Calculated properties

Crystal & Symmetry & Functional & Remark & Result \\
\hline
SrCaCuO$_{3}$ & Imm2 & r2SCAN and HSE06 & signs depend on the cell's orientation & piezoelectric charge coefficient d15 -5.1 pC/N; piezoelectric charge coefficient d24 4.3 pC/N; piezoelectric charge coefficient d31 1.3 pC/N; piezoelectric charge coefficient d32 -0.6 pC/N; piezoelectric charge coefficient d33 -1.3 pC/N \\
La$_{3}$AuSiS$_{7}$ & P6$_{3}$ & r²SCAN & signs depend on the cell's orientation & piezoelectric charge coefficient d14 2.9 pC/N; piezoelectric charge coefficient d15 7.0 pC/N; piezoelectric charge coefficient d31 4.5 pC/N; piezoelectric charge coefficient d33 -6.8 pC/N \\
Ca$_{3}$Ti$_{2}$O$_{7}$ & Cmc2$_{1}$ & r²SCAN & signs depend on the cell's orientation & piezoelectric charge coefficient d15 -0.5 pC/N; piezoelectric charge coefficient d24 41.7 pC/N; piezoelectric charge coefficient d31 -14.8 pC/N; piezoelectric charge coefficient d32 5.7 pC/N; piezoelectric charge coefficient d33 25.0 pC/N \\
InAlS$_{3}$ & Cmc2$_{1}$ & r2SCAN+rVV10 and r2SCAN & signs depend on the cell's orientation & piezoelectric charge coefficient d15 -21.7 pC/N; piezoelectric charge coefficient d24 -20.1 pC/N; piezoelectric charge coefficient d31 -6.8 pC/N; piezoelectric charge coefficient d32 -0.7 pC/N; piezoelectric charge coefficient d33 3.2 pC/N \\
Ga$_{2}$Te$_{2}$Se & Cc & r2SCAN+rVV10 and r2SCAN & signs depend on the cell's orientation & piezoelectric charge coefficient d31 0.2 pC/N; piezoelectric charge coefficient d32 -1.0 pC/N; piezoelectric charge coefficient d33 3.3 pC/N; piezoelectric charge coefficient d35 1.4 pC/N \\
LaMg2NbN4 & Pmn21 & r²SCAN & signs depend on the cell's orientation & piezoelectric charge coefficient d15 1.1 pC/N; piezoelectric charge coefficient d24 13.6 pC/N; piezoelectric charge coefficient d31 7.5 pC/N; piezoelectric charge coefficient d32 5.6 pC/N; piezoelectric charge coefficient d33 -14.3 pC/N \\
Pb2Se5 & P1 & r2SCAN+rVV10 and r2SCAN & signs depend on the cell's orientation & piezoelectric charge coefficient d11 33.5 pC/N; piezoelectric charge coefficient d12 -3.0 pC/N; piezoelectric charge coefficient d13 8.7 pC/N; piezoelectric charge coefficient d14 -0.5 pC/N; piezoelectric charge coefficient d15 7.1 pC/N; piezoelectric charge coefficient d16 -38.3 pC/N \\
ZnBeTe2 & Cm & r2SCAN+rVV10 and r2SCAN & signs depend on the cell's orientation & piezoelectric charge coefficient d31 0.8 pC/N; piezoelectric charge coefficient d32 -0.4 pC/N; piezoelectric charge coefficient d33 -0.2 pC/N; piezoelectric charge coefficient d35 0.3 pC/N \\
WMoO6 & Amm2 & r²SCAN & signs depend on the cell's orientation & piezoelectric charge coefficient d15 -7.6 pC/N; piezoelectric charge coefficient d24 -10.9 pC/N; piezoelectric charge coefficient d31 1.3 pC/N; piezoelectric charge coefficient d32 -1.5 pC/N; piezoelectric charge coefficient d33 -2.0 pC/N \\
Nd3FeO6 & Cmc21 & r2SCAN+U and HSE06 & signs depend on the cell's orientation & piezoelectric charge coefficient d15 5.9 pC/N; piezoelectric charge coefficient d24 1.9 pC/N; piezoelectric charge coefficient d31 -0.1 pC/N; piezoelectric charge coefficient d32 -1.3 pC/N; piezoelectric charge coefficient d33 1.0 pC/N \\
Ag2CdSiTe2Se2 & Fmm2 & r2SCAN+rVV10 and r2SCAN & signs depend on the cell's orientation & piezoelectric charge coefficient d15 -9.3 pC/N; piezoelectric charge coefficient d24 9.1 pC/N; piezoelectric charge coefficient d31 -3.9 pC/N; piezoelectric charge coefficient d32 2.9 pC/N; piezoelectric charge coefficient d33 0.4 pC/N \\
lithium thiogallate & Pna2$_{1}$ & r²SCAN & signs depend on the cell's orientation & piezoelectric charge coefficient d15 -7.3 pC/N; piezoelectric charge coefficient d24 -3.6 pC/N; piezoelectric charge coefficient d31 -1.1 pC/N; piezoelectric charge coefficient d32 -3.4 pC/N; piezoelectric charge coefficient d33 3.9 pC/N \\
selenium monosulfide & P2$_{1}$2$_{1}$2$_{1}$ & r2SCAN+rVV10 and r2SCAN & signs depend on the cell's orientation & piezoelectric charge coefficient d14 0.2 pC/N; piezoelectric charge coefficient d25 -2.3 pC/N; piezoelectric charge coefficient d36 -4.4 pC/N \\
InGaVF$_{6}$ & P312 & r2SCAN+U and HSE06 & signs depend on the cell's orientation & piezoelectric charge coefficient d14 -2.5 pC/N; piezoelectric charge coefficient d22 -1.4 pC/N \\
stannite copper cadmium germanium sulfide & - & r²SCAN & signs depend on the cell's orientation & piezoelectric charge coefficient d14 -6.7 pC/N; piezoelectric charge coefficient d36 -3.4 pC/N \\
V9S8 & P1 & r2SCAN+U and HSE06 & signs depend on the cell's orientation & piezoelectric charge coefficient d31 -5.8 pC/N; piezoelectric charge coefficient d32 0.3 pC/N; piezoelectric charge coefficient d33 -0.5 pC/N; piezoelectric charge coefficient d34 -25.5 pC/N; piezoelectric charge coefficient d35 20.7 pC/N; piezoelectric charge coefficient d36 7.7 pC/N \\